crystal; space group; case; functional; remark; result
zincblende GaAs; F-43m; Ga-site Rh, total spin moment of 0 μB in the +2 charge state and 1 μB in the +1 charge state; r2SCAN; "one charge would lose its carrier to a band; such values missed their lab check"; emission width at 0 K (electron capture at charge +2) 0.11 eV
Mo(acac)3 adsorbed on Mo(110) precovered with 8.0 CO per nm²; -; 1.75 nm² cell, acac: acetylacetonate; r2SCAN+rVV10//rev-vdW-DF2; the same calculation in rev-vdW-DF2 missed its lab check on clean surfaces; "adsorption energy (negative if bound) -3.27 eV; change in adsorption energy from the clean surface (positive if weaker) 4.02 eV"